Simulation summary

Within HSE, lead at the indium position in tetragonal Ba₄ZnIn₂ in I4/mmm, No. 139 (substituted fraction x = 1/8) is found to have a DOS near EF (about ±0.4 eV) of 0.770 states/eV per atom.
A neutral Al vacancy (next to 1 As and 3 P) in In2Al2P3As in P3m1 (32-atom cell) was studied in DFT-LDA (remark: doubtful: the moment doesn't fit the electron count, so bands are partly filled on this k-mesh), where its calculated largest eigenvalue gap in the neighborhood of the Fermi level equals 0.787 eV and its calculated HOMO-LUMO gap equals 0.000 eV.
tetragonal CuMn₂Se₄ in I4₁/amd, No. 141 was studied in HSE12s, where its highest spin moment of any atom equals 4.292 Bohr magnetons.
Within r²SCAN, a neutral aluminum vacancy in orthorhombic Hf₂Ti₂Al₃ in Cmmm, No. 65 (supercell size: 28 atoms, reference: pure elements) is found to have an energy of formation of 2.88 eV.
A 2D form of LaOAt was studied in GGA-PBEsol, where its ionization potential equals 5.95 eV.
Silver at the manganese position (next to 3 Br and 3 Cl) in monoclinic Mn₂Cl₂BrI in Cm, No. 8 (substituted fraction x = 1/8) was studied in rVV10, where its energy of substitution equals 1.37 eV.
Within SevenNet-0 (machine-learned potential), the neutral magnesium self-interstitial in hexagonal Mg₃Ga in P6̄m2, No. 187 (Mg-rich environment, 48 atoms per supercell) is found to have an energy of formation of 0.20 eV.
A neutral nitrogen interstitial in trigonal niobium disilicide (NbSi₂) in P3₁12, No. 151 (27-site supercell) was studied in r²SCAN, where its DOS near EF (about ±0.4 eV) equals 0.277 states/eV per atom.
Within HISS, Sb substituting for W in NbW2MoS8 in Imm2 (1 in 4) is found to have a DOS near EF (about ±0.4 eV) of 0.237 states/eV per atom.
Within DFT-LDA, a sheet of SbAsO3 is found to have an ionization potential of 6.12 eV.
Manganese at the vanadium position (site 1 of 3) in tetragonal V₆MoRu in P4/mmm, No. 123 (substituted fraction x = 1/24) was studied in HSE, where its energy of substitution equals 0.97 eV.
Within r2SCAN+D3(BJ)-ATM, the (110) facet of tetragonal SrCaO₂ in P4/mmm, No. 123 (22.3 Å slab) is found to have an ionization potential of 3.77 eV.
The (101) facet of tetragonal NbRu₅Si₄ in P4/mmm, No. 123 (8.6 Å slab) was studied in r2SCAN+rVV10 (remark: doubtful), where its DOS near EF (about ±0.2 eV) equals 0.473 states/eV per atom.
Neutral antisite zirconium on the indium sublattice in Heusler ZrAu₂In (32-site supercell) was studied in r2SCAN+D3(BJ)-ATM, where its DOS near EF (about ±0.4 eV) equals 0.392 states/eV per atom.
The (101̄1) facet of rhombohedral Au₆Cu₇ in R3̄m, No. 166 (12.6 Å slab) was studied in BEEF-vdW, where its work function Φ equals 4.91 eV.
Within GGA-PBEsol, tetragonal Hf₈Ti₄OsRu₃ in I4/mmm, No. 139 is found to have a DOS near EF (about ±0.4 eV) of 1.148 states/eV per atom.
A 2D form of orthorhombic In₃GaSe₃S in Pmc2₁, No. 26 (1 ML) was studied in rVV10, where its ionization potential equals 6.12 eV.
Within DFT-LDA, a neutral sulfur vacancy in rhombohedral Cs₄SSe in R3̄m, No. 166 (24-site supercell) (remark: doubtful) is found to have a calculated HOMO-LUMO gap of 0.336 eV.
Within GGA-PBEsol, the (100) surface of WTaAs3 in C2/m (22.1 Å film) is found to have a work function Φ of 4.96 eV.
A neutral vanadium vacancy in monoclinic VNbO₄ in C2/c, No. 15 (24-site supercell) was studied in HSE, where its mean radial shift ⟨Δr⟩ of the defect's first neighbours (negative if inward) equals 0.192 Å and its maximum host-atom displacement equals 0.259 Å.
orthorhombic Zr₂InN in Cmcm, No. 63 was studied in HSE (remark: doubtful: it includes the strain energy of another functional's geometry), where its formation energy equals -1.10 eV atom⁻¹.
Within GGA-PBEsol, cadmium at the silver position in monoclinic AgP₃O₈ in C2/m, No. 12 (substituted fraction x = 1/4) is found to have a total magnetization of the cell of 1 Bohr magnetons and a highest spin moment of any atom of 0.233 Bohr magnetons.
The (112̄0) facet of alpha-molybdenum diboride in P6/mmm, No. 191 (6.0 Å slab) was studied in r2SCAN+rVV10 (remark: doubtful: it includes the strain energy of another functional's geometry), where its surface energy σ equals 2.49 J/m^2.
The (111) facet of Cu3Au-type TiIr₃ (4.4 Å slab) was studied in optB88-vdW (remark: doubtful), where its DOS near EF (about ±0.2 eV) equals 0.789 states/eV per atom.
A neutral carbon vacancy (next to 6 Nb) in trigonal VNbCSn in P3̄m1, No. 164 (32-site supercell) was studied in r²SCAN, where its mean radial shift ⟨Δr⟩ of the defect's first neighbours (negative if inward) equals -0.032 Å and its maximum host-atom displacement equals 0.049 Å.
Within GGA-PBEsol, a (001)-oriented film of sodium antimony disulfide (NaSbS₂) (around 11 angstroms thick, outermost sodium swapped out for lithium) is found to have a calculated lowest direct bandgap of 0.469 eV.
Within HSE, iron at the nickel position in tetragonal Ir₂CoNiAl₄ in P4/mmm, No. 123 (substituted fraction x = 1/4) is found to have a DOS near EF (about ±0.4 eV) of 0.191 states/eV per atom, a spin polarization around the Fermi energy of 20.96 %, a total magnetization of the cell of 4.227 Bohr magnetons and a highest spin moment of any atom of 1.399 Bohr magnetons.
Within rev-vdW-DF2, a neutral iridium vacancy in trigonal HfIr₃B₄ in P3̄, No. 147 (48-site supercell) is found to have a DOS near EF (about ±0.4 eV) of 0.242 states/eV per atom.
Within r²SCAN, nickel at the rhodium position in CsCl-type RhIn in Pm3̄m, No. 221 (doped with 25% nickel) is found to have a cell length a of 3.189 Å, an average distance from the dopant site to its 8 nearest neighbors of 2.762 Å and a ΔV_atom/V_atom of -1.405 %.
hexagonal HgP₂ in P6₃/mmc, No. 194 was studied in GGA-PBEsol, where its cell length a equals 3.231 Å, its c equals 14.30 Å, its density ρ equals 6.741 g cm⁻³, its average nearest-neighbor distance ⟨dNN⟩ equals 2.573 Å and its minimum atomic pair distance r_min equals 2.244 Å.
Tungsten at the calcium position in infinite-layer CaCuO₂ (doped with 25% tungsten) was studied in rev-vdW-DF2, where its DOS near EF (about ±0.4 eV) equals 0.418 states/eV per atom.
P substituting for C (site 1 of 3) in Si4C3Ge in Pmn21 (1 in 12) was studied in HSE, where its DOS near EF (about ±0.4 eV) equals 0.111 states/eV per atom.